{"compound": "a-InGaZnO4", "system": "Zn atom (bonded to 4 O; 2.50 Å from the defect) at interstitial H (charge +1; as a hydroxyl; nearest metals In at 2.5 Å, Ga at 2.5 Å, Zn at 2.5 Å, In at 2.5 Å and In at 3.0 Å)", "method": "LAK on r2SCAN geometries", "remark": "such values missed their lab check; a learned potential made the glass; the sign means little, as η is near 1", "quadrupole coupling C_Q of ⁶⁷Zn [MHz]": -23.6}
{"compound": "non-crystalline HfO2 with 6.7 surface OH groups per square nanometer", "system": "reaction [C5H13O2Si]* + Ru(tmm)(CO)3 → [C5H13O2Si]Ru(tmm)(CO)2* + CO (Ru(tmm)(CO)3 = tricarbonyl(trimethylenemethane)ruthenium) at a full inhibitor layer of trimethoxy(propyl)silane (bound by Si(nPr)(OMe)3 + H* → SiC5H13O2* + CH4O; 2.5 per nm²), less one molecule per cell,, surface cell area 1.19 nm², p = 10 Pa", "method": "transition-state theory on rev-vdW-DF2//r2SCAN+rVV10", "remark": "not checked against measurements; an unconfirmed saddle; one patch of a glass that a learned potential made; with estimated vibrations", "log10 of the net rate per site in s⁻¹, ignoring competing reactions (150 °C)": -17.2, "log10 of the net rate per site in s⁻¹, ignoring competing reactions (250 °C)": -14.3, "log10 of the net rate per site in s⁻¹, ignoring competing reactions (350 °C)": -12.2}
{"compound": "(101) surface of α-cristobalite SiO2 with a single-silanol density of 4.9 nm⁻²", "system": "C atom (in C7H11NZr; bonded to H, 2 C and Zr; one of 5 alike) of the adsorbed product of the step O-Zr(C5H5)(NMe2)2* + H → O-Zr(C5H5)(NMe2)* + HNMe2 (earlier: ZrCp(NMe2)3 binds at O-H and loses NMe2 as HNMe2), surface concentration Γ = 0.61 nm⁻²", "method": "r2SCAN ΔSCF on r2SCAN+rVV10 geometries", "remark": "not checked against measurements; the product may have lower forms", "core-level C 1s binding-energy shift (relative to C bonded to H, 2 C and Zr in gaseous ZrCp(NMe2)3) [eV]": -0.16, "initial-state part of the C 1s shift (relative to C bonded to H, 2 C and Zr in gaseous ZrCp(NMe2)3) [eV]": 0.44, "final-state (screening) part of the C 1s shift (relative to C bonded to H, 2 C and Zr in gaseous ZrCp(NMe2)3) [eV]": -0.60}
{"compound": "c-[C(CH(CH3)2)CH(O)CHC(CH3)CHCH] adsorbed on Ru(0001)", "method": "optB88-vdW//rev-vdW-DF2", "remark": "the same calculation in rev-vdW-DF2 missed its lab check", "formation energy (against CH4(g), H2O(g) and H2(g)) [eV]": 6.75}
{"compound": "the gas-phase reaction GeCl3(OiPr) → GeCl3(OH) + propene", "method": "transition-state theory on CCSD(T)//PBE0-D3(BJ)", "remark": "not checked against measurements", "log10 of the high-pressure rate constant in s⁻¹ (200 °C)": -12.1, "log10 of the high-pressure rate constant in s⁻¹ (300 °C)": -7.5, "log10 of the high-pressure rate constant in s⁻¹ (400 °C)": -4.3}
{"compound": "bare Mo(110) surface", "system": "reaction Mo(NtBu)2(NMe2)2 → Mo(NtBu)2(NMe2)* + NMe2* (Mo(NtBu)2(NMe2)2 = bis(tert-butylimido)bis(dimethylamido)molybdenum) at a full inhibitor layer of trimethoxy(propyl)silane (bound by Si(nPr)(OMe)3 → SiC5H13O2* + CH2O* + ½ H2; 2.0 per nm²), less one molecule per cell,, 1.54 nm² surface unit cell", "method": "r2SCAN+rVV10", "remark": "not checked against measurements; from a constrained structure, not a true saddle; the inhibitors move aside, over an unknown barrier; the top may be a constrained point on the way into the layer", "transition-state energy (relative to the separated reactants) [eV]": 0.80, "shift of the transition-state energy by the inhibitor (inhibited less uninhibited surface, each at its best site) [eV]": 5.46}
{"compound": "Si(100)-(2×1), with one I on each dimer atom", "system": "etch step (*Si)2(*SiI)SiI + HI(g) → (*Si)(*SiI)SiI2 + *SiH (HI breaking the Si-Si back bond), 1.18 nm² cell", "method": "transition-state theory on rev-vdW-DF2//r2SCAN+rVV10", "remark": "r2SCAN+rVV10 missed its lab check on barriers; a lower path may exist; includes the strain of a crowded layer", "log10 of the rate of crossing the barrier in s⁻¹ (from the gas at 1 Torr, per free site, 25 °C)": -37.9, "log10 of the rate of crossing the barrier in s⁻¹ (from the gas at 1 Torr, per free site, 250 °C)": -20.6, "log10 of the rate of crossing the barrier in s⁻¹ (from the gas at 1 Torr, per free site, 600 °C)": -11.3, "log10 of the rate constant of crossing the barrier in s⁻¹ (from the adsorbed state, 25 °C)": -32.0, "log10 of the rate constant of crossing the barrier in s⁻¹ (from the adsorbed state, 250 °C)": -13.2}
{"compound": "the reaction CH2NC* → CH2* + CN* on Al/Rh-terminated RhAl(110)", "method": "rev-vdW-DF2", "remark": "not checked against measurements", "reaction energy (each species adsorbed separately) [eV]": -0.06}